Calculated properties

Calculations on Cs2SnH6 (Fm-3m) with PBEsol (remark: without LO-TO splitting) yield a highest-frequency Γ mode without LO–TO splitting of 1520 1/cm.
Calculations on AlLa2 (P4/mmm) (fixed MgLa2 cell) with PBEsol yield a ρ_0 × λ (∥ c) of 25.72 10⁻¹⁶ Ω m².
Calculations on lithium aluminum selenide (I-42d) with r2SCAN yield a frequency of the lowest Γ-point optical mode (negative values denote imaginary frequencies) of 81.73 1/cm, an average high-frequency dielectric constant of 4.566, an orientationally averaged refractive index in the long-wavelength limit of 2.137 and an extraordinary minus ordinary refractive index of 0.043.
Calculations on La2Zn4AlGa3 (C222) with PET-OMat-S (machine-learned potential) (remark: without LO-TO splitting) yield a highest-frequency Γ mode without LO–TO splitting of 251 1/cm.
With HSE06, we obtain for CuAgBi (P63mc) a frequency of the lowest Γ-point optical mode (negative values denote imaginary frequencies) of 37.10 1/cm.
With rVV10, we obtain for ZrSn3S7Se (P3m1) a harmonic average of the effective mass of holes over crystal directions of 0.547 mₑ, a Voigt–Reuss–Hill shear modulus of 21.06 GPa, a polycrystalline Young's modulus (Hill) of 53.03 GPa, a C11 of 116.5 GPa and a C12 of 31.26 GPa.
Calculations on Na2CdGeSeS3 (Cm) with LDA yield a harmonic average of the effective mass of holes over crystal directions of 0.919 mₑ.
With r2SCAN, we obtain for Ti3S (Cmcm) (remark: without LO-TO splitting) a highest-frequency Γ mode without LO–TO splitting of 386 1/cm.
Calculations on RuRh4Ti5 (P4/mmm) with OFR2 yield a near-Fermi-level density of states (DOS, window half-width ≈ 0.2 eV) of 1.138 states/eV per atom.
With MACE-MPA-0 (machine-learned potential), we obtain for Hf2NSe (R3m) (remark: without LO-TO splitting) a highest-frequency Γ mode without LO–TO splitting of 445 1/cm.
Calculations on ZrHfS3Te (P3m1) ((0001) biaxial strain, ε = -1%) with rVV10 yield a frequency of the lowest Γ-point optical mode (negative values denote imaginary frequencies) of 17.47 1/cm.
With r2SCAN, we obtain for Sc2N (I41/amd) a basal-plane ρ_e-ph at 300 K of 111.3 μΩ·cm, a phonon resistivity ρ_ph parallel to c at T = 300 K of 77.34 μΩ·cm, a dimensionless electron–phonon coupling λ_el-ph of 0.563 and an electronic mean free path at T = 300 K of 2.450 nm.
With rVV10, we obtain for TaWS2Te2 (P3m1) a near-Fermi-level density of states (DOS, window half-width ≈ 0.2 eV) of 0.587 states/eV per atom, a Voigt–Reuss–Hill shear modulus of 21.85 GPa, a polycrystalline Young's modulus (Hill) of 56.62 GPa, a C11 of 145.2 GPa, a C12 of 36.35 GPa and a C13 of 13.58 GPa.
With PET-MAD-S 1.6 (machine-learned potential), we obtain for Mg3ZnO4 (Cmmm) a directionally averaged lattice thermal conductivity κ_L at 300 K of 17.48 W/(m K) and a lattice thermal conductivity (κ_xx + κ_yy + κ_zz)/3 at 300 K with one isotope per element of 18.21 W/(m K).
With LDA, we obtain for Zn6S2Te3Se (Cm) a m_e* of 0.09 mₑ.
With HISS, we obtain for SbSO (I4/mmm) (+2% uniaxial strain along [110]) a frequency of the lowest Γ-point optical mode (negative values denote imaginary frequencies) of -159.4 1/cm.
Calculations on Bi4As2S3 (P-3m1) with r²SCAN+rVV10 yield a m_e* of 0.13 mₑ.
With PET-MAD-S 1.6 (machine-learned potential), we obtain for IrSiSe (P21/c) an incompressibility of 142 GPa.
With r2SCAN, we obtain for La2TlTe (Cmcm) a calculated band gap E_g of 0.0 eV.
Calculations on ZnGePAs (I212121) with r²SCAN+SOC yield a calculated minimum direct energy gap of 1.171 eV.
With r2SCAN, we obtain for Ti3AuN (Pm-3m) a V/N of 14 Å³/atom.
Calculations on Nb4C3N (P4/mmm) (on the lattice of Hf4C3N) with vdW-DF-cx yield a near-Fermi-level density of states (DOS, window half-width ≈ 0.2 eV) of 0.464 states/eV per atom.
With PBEsol, we obtain for CsKScInCl6 (R3) a V/N of 31 Å³/atom.
With PBEsol, we obtain for Zr3C (Immm) (fixed Ti3C cell) a near-Fermi-level density of states (DOS, window half-width ≈ 0.2 eV) of 0.759 states/eV per atom, a mean Fermi velocity ⟨v_F⟩ of 3.765 10⁵ m/s, a polarization-averaged intraband plasma energy of 5.126 eV and a directionally averaged resistivity–mean free path product of 9.071 10⁻¹⁶ Ω m².
With PBEsol, we obtain for Hg5S3Se2 (R3m) an E_form of -0.2 eV atom⁻¹.
Calculations on La4Ga4SeS (C2/m) with PBEsol yield a calculated band gap E_g of 0.0 eV.
With rVV10, we obtain for Mn2AlPd9 (P-3m1) a total magnetic moment per atom of 0.7 μB/atom.
Calculations on ScPtPd2 (P4/mmm) with r2SCAN (remark: without LO-TO splitting) yield a highest-frequency Γ mode without LO–TO splitting of 213 1/cm.
Calculations on CuAlSO (P2/m) with LDA+U yield a calculated band gap E_g of 0.8 eV.
Calculations on ScZr2MgN (P4/mmm) (+2.4% (001) biaxial strain, out-of-plane dimension fixed) with r2SCAN yield a mean distance to the closest neighbouring atom of 2.467 angstrom, a minimum first-shell distance around Mg of 3.222 angstrom and a maximum distance from Mg to its first-shell neighbors of 3.274 angstrom.
With PBEsol, we obtain for Mg6SeO5 (P31m) an ω_max(Γ) of the simulation cell of 591.6 1/cm and an energy of mixing ΔE_mix (reference states: MgSe and MgO, both in space group P63mc) of 59.25 meV/atom.
With PBEsol, we obtain for Rb2PdF2IBr (Pm) a V/N of 28 Å³/atom.